crystal & space group & functional & result \\
\hline
Ca3Fe2Re2O12 & P1 & r2SCAN+U & avg. Bader charge (Ca) 1.62 e; avg. Bader charge (Fe) 1.63 e; avg. Bader charge (Re) 3.05 e; avg. Bader charge (O) -1.18 e \\
Hf4Ni4Si7 & #139 & r2SCAN & avg. Bader charge (Hf) 1.42 e; avg. Bader charge (Ni) -0.59 e; avg. Bader charge (Si) -0.47 e \\
TiPdCu2Zn & #11 & r2SCAN & avg. Bader charge (Ti) 1.42 e; avg. Bader charge (Pd) -0.76 e; avg. Bader charge (Cu) -0.33 e; avg. Bader charge (Zn) 0.00 e \\
YNbGe & #139 & r2SCAN & avg. Bader charge (Y) 1.51 e; avg. Bader charge (Nb) 0.38 e; avg. Bader charge (Ge) -1.89 e \\
Rb2SrZn2S4 & #12 & r2SCAN+rVV10 & avg. Bader charge (Rb) 0.82 e; avg. Bader charge (Sr) 1.50 e; avg. Bader charge (Zn) 0.88 e; avg. Bader charge (S) -1.23 e \\
C12H15Cl3NO5P & #4 & r2SCAN+rVV10 & avg. Bader charge (C) 0.30 e; avg. Bader charge (H) 0.07 e; avg. Bader charge (P) 3.60 e; avg. Bader charge (O) -1.31 e; avg. Bader charge (N) -1.22 e; avg. Bader charge (Cl) -0.16 e \\
ZrPd5Sb & #123 & r2SCAN & avg. Bader charge (Zr) 1.83 e; avg. Bader charge (Pd) -0.46 e; avg. Bader charge (Sb) 0.44 e \\
CrMnRu4 & #38 & r2SCAN & avg. Bader charge (Cr) 0.78 e; avg. Bader charge (Mn) 0.61 e; avg. Bader charge (Ru) -0.35 e \\
CmSi2 & I41/amd & r2SCAN & average Bader charge of Cm 1.32 e; avg. Bader charge (Si) -0.66 e \\
Mg2Ni2H5 & #123 & r2SCAN & avg. Bader charge (Mg) 1.68 e; avg. Bader charge (Ni) -0.28 e; avg. Bader charge (H) -0.56 e \\
Mg2Co3CrS8 & #166 & r2SCAN & avg. Bader charge (Mg) 1.66 e; avg. Bader charge (Co) 0.86 e; avg. Bader charge (Cr) 1.41 e; avg. Bader charge (S) -0.91 e \\
Li2FePuO6 & #146 & r2SCAN+U & avg. Bader charge (Li) 0.91 e; avg. Bader charge (Fe) 1.98 e; avg. Bader charge (Pu) 2.76 e; avg. Bader charge (O) -1.09 e \\
AlSiAsSe & #156 & r2SCAN+rVV10 & avg. Bader charge (Al) 2.10 e; avg. Bader charge (Si) 0.24 e; avg. Bader charge (As) -0.84 e; avg. Bader charge (Se) -1.50 e \\
YPd5P & P4/mmm & r2SCAN & avg. Bader charge (Y) 1.75 e; avg. Bader charge (Pd) -0.35 e; avg. Bader charge (P) -0.01 e \\
NiGa3 & #62 & r2SCAN & avg. Bader charge (Ni) -0.57 e; avg. Bader charge (Ga) 0.19 e \\
Tl2(HF2)F & #71 & r2SCAN+rVV10 & avg. Bader charge (Tl) 0.86 e; avg. Bader charge (H) 0.72 e; avg. Bader charge (F) -0.81 e \\
C2H6N2O & P212121 & r2SCAN+rVV10 & avg. Bader charge (C) 0.60 e; avg. Bader charge (H) 0.29 e; avg. Bader charge (O) -0.85 e; avg. Bader charge (N) -1.05 e \\
Sc4Ti2Si3N3 & #15 & r2SCAN & avg. Bader charge (Sc) 1.61 e; avg. Bader charge (Ti) 1.52 e; avg. Bader charge (Si) -1.23 e; avg. Bader charge (N) -1.94 e \\
V3Fe & #225 & r2SCAN & avg. Bader charge (V) 0.41 e; avg. Bader charge (Fe) -1.23 e \\
PbGaCl3 & #12 & r2SCAN+rVV10 & avg. Bader charge (Pb) 1.34 e; avg. Bader charge (Ga) 0.74 e; avg. Bader charge (Cl) -0.70 e \\
Hf6FeSi2 & #189 & r2SCAN & avg. Bader charge (Hf) 1.02 e; avg. Bader charge (Fe) -2.13 e; avg. Bader charge (Si) -2.00 e \\
La6SbS5 & #12 & r2SCAN+rVV10 & avg. Bader charge (La) 1.58 e; avg. Bader charge (Sb) -1.68 e; avg. Bader charge (S) -1.55 e \\
La3ScSb5 & #193 & r2SCAN+rVV10 & avg. Bader charge (La) 1.49 e; avg. Bader charge (Sc) 1.50 e; avg. Bader charge (Sb) -1.20 e \\
Ca2NiPt3Ga4 & #115 & r2SCAN & avg. Bader charge (Ca) 1.46 e; avg. Bader charge (Ni) -0.24 e; avg. Bader charge (Pt) -1.43 e; avg. Bader charge (Ga) 0.40 e \\